Computed values

| compound | space group | case | method | result |
|---|---|---|---|---|
| tetragonal TiTaNbCo9 | P4mm, tetragonal | - | DFT-PBEsol | DOS within ~0.4 eV of EF 1.168 states/eV per atom |
| SnSi5C6 | P31m | - | PBE0@PBE | computed energy gap 3.9 eV |
| La2MgSnO6 | Fm-3m | at 10 GPa | DFT-PBE | atomic volume 12 Å3/atom |
| trigonal Ga5InN6 | P3m1, trigonal | under biaxial strain of +0.5% in the (0001) plane | DFT-PBE | atomic volume 13 Å3/atom |